{"compound": "monoclinic RuSnS(010) surface", "space_group": "P21/c", "system": "top layer SnS, then Ru", "method": "r²SCAN", "workfunction [eV]": 4.55}